DFT results

At the PBE level, cubic Rh₂CdSn (Fm3̄m) (under 7.5 GPa pressure) shows a density of states within about 0.2 eV of the Fermi level of 0.608 states/eV per atom and a mean Fermi velocity of 3.813 10⁵ m/s.

According to WC, orthorhombic CoMoSi₄ (Cmmm) has a density of states within about 0.2 eV of the Fermi level of 0.605 states/eV per atom, a spin polarisation near the Fermi level of 1.19 % and a largest spin moment on one atom of 0.611 μB.

At the PBEsol level, NiW (P4/mmm) shows a density of states within about 0.2 eV of the Fermi level of 0.919 states/eV per atom.

According to r2SCAN, cubic LiY₂Al (Fm3̄m) has a density of states within about 0.2 eV of the Fermi level of 0.695 states/eV per atom and a mean Fermi velocity of 2.394 10⁵ m/s.

According to LDA, a sheet of TiSnSSe₃ (+3% uniaxial strain along the shortest lattice vector) has a density of states within about 0.2 eV of the Fermi level of 0.242 states/eV per atom, an energy relative to the unstrained cell of 6.155 meV/atom and a uniaxial stress, positive in tension of 1.539 N/m.

According to PBE, NbTi3Si2Ge2 (Pmmm) (+0.75% uniaxial strain along [010]) (remark: doubtful: the k-mesh, or the interpolation on it, may be too coarse) has a density of states within about 0.2 eV of the Fermi level of 0.602 states/eV per atom.

According to LDA, a sheet of SbNbTe4 (+2% uniaxial strain in its plane, at right angles to a shortest lattice vector) has a density of states within about 0.2 eV of the Fermi level of 0.659 states/eV per atom.

At the PBE level, a sheet of PbGeS₂Se₂ (biaxial strain ε_∥ = +0.8%) shows a density of states within about 0.2 eV of the Fermi level of 0.254 states/eV per atom, an energy relative to the unstrained cell of 1.115 meV/atom and a mean in-plane stress, positive in tension of 0.614 N/m.

At the PBEsol level, cubic ErYHgCd (F4̄3m) shows a density of states within about 0.2 eV of the Fermi level of 1.813 states/eV per atom, a mean Fermi velocity of 1.598 10⁵ m/s, a spin polarisation near the Fermi level of -66.09 % and a largest spin moment on one atom of 2.422 μB.

At the RPBE level, orthorhombic ordered Hf₀.₅Zr₀.₅Si₂ (F222) shows a density of states within about 0.2 eV of the Fermi level of 0.318 states/eV per atom.

At the PBE+D3(BJ) level, TaWSe4 (P-6m2) (+1% biaxial strain in the (0001) plane) shows a density of states within about 0.2 eV of the Fermi level of 0.419 states/eV per atom, an energy relative to the unstrained cell of 2.540 meV/atom and a mean in-plane stress, positive in tension of 2.120 GPa.

According to LDA, tetragonal AgCuMg₂ (P4/mmm) has a density of states within about 0.2 eV of the Fermi level of 0.296 states/eV per atom and a mean Fermi velocity of 11.10 10⁵ m/s.

At the LDA level, tetragonal RuMoS₅ (I4mm) shows a density of states within about 0.2 eV of the Fermi level of 1.013 states/eV per atom.

At the PBEsol level, trigonal Ru₂PtNi (P3m1) shows a density of states within about 0.2 eV of the Fermi level of 1.321 states/eV per atom.

At the LDA level, tetragonal CaSn₂Pb (P4/mmm) (remark: doubtful) shows a density of states within about 0.2 eV of the Fermi level of 0.358 states/eV per atom and a mean Fermi velocity of 5.506 10⁵ m/s.

At the r2SCAN level, CdSnP2 (P3m1) (at 3 GPa) shows a density of states within about 0.2 eV of the Fermi level of 0.104 states/eV per atom.

According to optB88-vdW, a sheet of TaRe₂S₅Se has a density of states within about 0.2 eV of the Fermi level of 0.407 states/eV per atom.

At the LDA level, tetragonal BaPd₂P₂ (P4/mmm) (under 2 GPa pressure) shows a density of states within about 0.2 eV of the Fermi level of 0.344 states/eV per atom.

According to revPBE, LiRhAl2 (Fm-3m) has a density of states within about 0.2 eV of the Fermi level of 0.372 states/eV per atom and a mean Fermi velocity of 8.085 10⁵ m/s.

According to optB86b-vdW, hexagonal Be (P6₃/mmc) ((0001) in-plane biaxial strain of -1.6%) has a density of states within about 0.2 eV of the Fermi level of 0.066 states/eV per atom, an energy relative to the unstrained cell of 4.472 meV/atom and a mean in-plane stress, positive in tension of -5.667 GPa.

According to PBE, tetragonal ordered Ni₃Ge₀.₅Si₀.₅ (P4/mmm) ((001) in-plane biaxial strain of +2%) (remark: doubtful: the average over energy may be far from the value at the Fermi level itself, and can even change the other way) has a density of states within about 0.2 eV of the Fermi level of 0.471 states/eV per atom.

According to PBE, rhombohedral TaV₂MoO₆ (R3) has a density of states within about 0.2 eV of the Fermi level of 0.443 states/eV per atom, a spin polarisation near the Fermi level of 75.74 % and a largest spin moment on one atom of 1.183 μB.

According to PBEsol, Cu2NF (P-4m2) (+3% biaxial strain in the (001) plane) has a density of states within about 0.2 eV of the Fermi level of 0.360 states/eV per atom and a mean Fermi velocity of 3.364 10⁵ m/s.

According to PBE+D3(BJ), trigonal WTaS₃Te (P3m1) (using the WReS₃Te cell parameters) has a density of states within about 0.2 eV of the Fermi level of 0.428 states/eV per atom.

At the PW91 level, B2 MgAu (Pm3̄m) shows a density of states within about 0.2 eV of the Fermi level of 0.289 states/eV per atom and a mean Fermi velocity of 13.38 10⁵ m/s.

According to PBE, HfTiCo3GeSi3 (Pm) (+4.5% shear strain between [010] and [001]) has a density of states within about 0.2 eV of the Fermi level of 0.685 states/eV per atom, an energy relative to the unstrained cell of 5.651 meV/atom and a shear stress of 2.976 GPa.

At the r2SCAN level, a sheet of WReSSe3 shows a density of states within about 0.2 eV of the Fermi level of 0.388 states/eV per atom.

According to PBEsol, orthorhombic ordered InCl₀.₅Br₀.₅ (Amm2) (using the Li₂ClBr cell parameters) has a density of states within about 0.2 eV of the Fermi level of 0.272 states/eV per atom and a mean Fermi velocity of 4.306 10⁵ m/s.

At the vdW-DF-C09 level, LaCu (Pm-3m) (on the lattice of LaAg) shows a density of states within about 0.2 eV of the Fermi level of 1.049 states/eV per atom and a mean Fermi velocity of 4.488 10⁵ m/s.

At the r2SCAN level, tetragonal InNiO₃ (P4mm) (remark: not the ground state) shows a density of states within about 0.2 eV of the Fermi level of 0.157 states/eV per atom, a spin polarisation near the Fermi level of 84.95 % and a largest spin moment on one atom of 0.842 μB.

At the PBE level, rock-salt LuS (Fm-3m) shows a density of states within about 0.2 eV of the Fermi level of 0.427 states/eV per atom, a mean Fermi velocity of 9.100 10⁵ m/s, a shear modulus (Hill average) of 42.50 GPa, a Young's modulus (Hill average) of 112.1 GPa, an elastic constant C11 of 257.9 GPa and an elastic constant C12 of 25.52 GPa.

At the PBE level, orthorhombic Ru₂NiSi₆ (Immm) shows a density of states within about 0.2 eV of the Fermi level of 0.364 states/eV per atom.